Simulation summary

transition-state theory on optB88-vdW//r2SCAN+rVV10 run on TiN(100) (clean surface), reaction Hf(NMe2)4 → C8H23HfN4* + H* (by C-H scission, on the surface's metal atoms; Hf(NMe2)4 = tetrakis(dimethylamido)hafnium) at a full inhibitor layer of butanethiol (bound by BuSH → C4H9S* + ½ H2; 5.6 per nm²), in-plane cell area 1.78 nm², pressure of the gas 10 Pa (remark: not checked against measurements; from a constrained structure, not a true saddle; its electronic state is in doubt; the final products' energy is unknown; the inhibitors move aside, over an unknown barrier; the reference layer relaxed to a lower form; with estimated vibrations) finished: log10 of the net rate per site in s⁻¹, ignoring competing reactions (150 °C) = -64.9, log10 of the net rate per site in s⁻¹, ignoring competing reactions (250 °C) = -54.0, log10 of the net rate per site in s⁻¹, ignoring competing reactions (350 °C) = -46.5
transition-state theory on rev-vdW-DF2//r2SCAN+rVV10 run on amorphous SiO2 with a methylated surface, used as a model of SiOCH, having 2.8 Si-CH3 and 1.4 OH per square nanometer, reaction O-H* + MoOCl4 → O-MoOCl3* + HCl, in-plane cell area 1.45 nm², pressure of the gas 10 Pa (remark: this method missed its lab check on sticking probabilities; one patch of a glass that a learned potential made; the slab may have a lower form) finished: log10 of the net rate per site in s⁻¹, ignoring competing reactions (150 °C) = -0.3, log10 of the net rate per site in s⁻¹, ignoring competing reactions (250 °C) = -0.4, log10 of the net rate per site in s⁻¹, ignoring competing reactions (350 °C) = -0.5, log10 of the net rate per site in s⁻¹, ignoring competing reactions (450 °C) = -0.5
transition-state theory on rev-vdW-DF2//r2SCAN+rVV10 run on bare Ru(0001), reaction Ru(tmm)(CO)3 → Ru(tmm)(CO)2* + CO* (Ru(tmm)(CO)3 = tricarbonyl(trimethylenemethane)ruthenium) at a full inhibitor layer of C6H6 (bound by C6H6 → C6H6*; 2.5 per nm²), 1.57 nm² cell, gas at 10 Pa (remark: not checked against measurements; from a constrained structure, not a true saddle; includes a rearrangement of the surface; the inhibitors move aside, over an unknown barrier; the top may be a constrained point on the way into the layer; with estimated vibrations) finished: log10 of the net rate per site in s⁻¹, ignoring competing reactions (150 °C) = -15.2, log10 of the net rate per site in s⁻¹, ignoring competing reactions (250 °C) = -12.5, log10 of the net rate per site in s⁻¹, ignoring competing reactions (350 °C) = -10.6
transition-state theory on ωB97M-V//r2SCAN+rVV10 run on amorphous Al2O3 with 7.2 OH per nm², reaction O-H* + MoCp2H2 → O-MoH2(C5H5)* + CpH (MoCp2H2 = bis(cyclopentadienyl)dihydridomolybdenum) at a full inhibitor layer of acetic acid (bound by AcOH + OH* → C2H3O2* + H2O; 5.4 per nm²), less one molecule per cell,, 1.11 nm² cell, gas at 10 Pa (remark: not checked against measurements; a higher saddle may lie on the way; an unconfirmed saddle; one patch of a glass that a learned potential made; the reference layer relaxed to a lower form; the separated products may be too high; the slab has a lower form; with estimated vibrations) finished: log10 of the net rate per site in s⁻¹, ignoring competing reactions (150 °C) = -39.7, log10 of the net rate per site in s⁻¹, ignoring competing reactions (250 °C) = -32.3, log10 of the net rate per site in s⁻¹, ignoring competing reactions (350 °C) = -27.2
transition-state theory on rev-vdW-DF2//r2SCAN+rVV10 run on bare W(110), reaction Mo(PhEt)2 → C16H19Mo* + H* (by C-H scission; Mo(PhEt)2 = bis(ethylbenzene)molybdenum) at a full inhibitor layer of butylphosphonic acid (bound by BuPO3H2 → PC4H10O3* + ½ H2; 5.4 per nm²), 1.48 nm² cell, gas at 10 Pa (remark: not checked against measurements; from a constrained structure, not a true saddle; the final products' energy is unknown; with estimated vibrations) finished: log10 of the net rate per site in s⁻¹, ignoring competing reactions (150 °C) = -81.2, log10 of the net rate per site in s⁻¹, ignoring competing reactions (250 °C) = -66.3, log10 of the net rate per site in s⁻¹, ignoring competing reactions (350 °C) = -56.1
transition-state theory on HSE06-D3(BJ)//r2SCAN+rVV10 run on amorphous Si3N4 with 4.3 NH2 and 4.3 NH per 100 Å² of surface, reaction Mo(CO)6 → Mo(CO)5* + CO at a full inhibitor layer of CF3COOH (bound by CF3COOH + NH2* → C2O2F3* + NH3; 3.4 per nm²), in-plane cell area 1.16 nm², pressure of the gas 10 Pa (remark: not checked against measurements; from a constrained structure, not a true saddle; its edge-sharing tetrahedra may be unusually reactive; one patch of a glass that a learned potential made; the slab has a lower form; with estimated vibrations) finished: log10 of the net rate per site in s⁻¹, ignoring competing reactions (150 °C) = -19.1, log10 of the net rate per site in s⁻¹, ignoring competing reactions (250 °C) = -15.5, log10 of the net rate per site in s⁻¹, ignoring competing reactions (350 °C) = -13.1
transition-state theory on r2SCAN+rVV10 run on non-crystalline HfO2 with 6.7 surface OH groups per square nanometer, reaction HfCl4 → HfCl3* + Cl* at a full inhibitor layer of benzenethiol (bound by PhSH + OH* → C6H5S* + H2O; 4.2 per nm²), less one molecule per cell,, in-plane cell area 1.19 nm², pressure of the gas 10 Pa (remark: not checked against measurements; one patch of a glass that a learned potential made; the product can fall back, so it assumes a further step that takes 1 s; the top may be a constrained point on the way into the layer; with estimated vibrations) finished: log10 of the net rate per site in s⁻¹, ignoring competing reactions (150 °C) = -8.4, log10 of the net rate per site in s⁻¹, ignoring competing reactions (250 °C) = -9.0, log10 of the net rate per site in s⁻¹, ignoring competing reactions (350 °C) = -9.7
transition-state theory on r2SCAN+rVV10 run on clean Cu(111), reaction [C6H4S]H* + RuO4 → [C6H4S]ORuO2(OH)* at a full inhibitor layer of benzenethiol (bound by PhSH → C6H5S* + ½ H2; 5.4 per nm²), in-plane cell area 1.48 nm², pressure of the gas 10 Pa (remark: not checked against measurements; the adsorbed precursor is ionized, so this holds only at about one per cell; with estimated vibrations) finished: log10 of the net rate per site in s⁻¹, ignoring competing reactions (150 °C) = -1.2, log10 of the net rate per site in s⁻¹, ignoring competing reactions (250 °C) = -0.9, log10 of the net rate per site in s⁻¹, ignoring competing reactions (350 °C) = -0.7
transition-state theory on rev-vdW-DF2//r2SCAN+rVV10 run on clean Mo(110), reaction MoCl5 → MoCl4* + Cl* at a full inhibitor layer of pinacolborane (bound by HBpin → BC6H12O2* + ½ H2; 2.6 per nm²), in-plane cell area 1.54 nm², pressure of the gas 10 Pa (remark: not checked against measurements; a product has no bond to the surface, and might desorb; an unconfirmed saddle; each molecule is taken to wait as the bound ion; the adsorbed precursor is ionized, so this holds only at about one per cell; the product can fall back, so it assumes a further step that takes 1 s; with estimated vibrations) finished: log10 of the net rate per site in s⁻¹, ignoring competing reactions (250 °C) = -4.7, log10 of the net rate per site in s⁻¹, ignoring competing reactions (400 °C) = -2.0, log10 of the net rate per site in s⁻¹, ignoring competing reactions (550 °C) = -3.9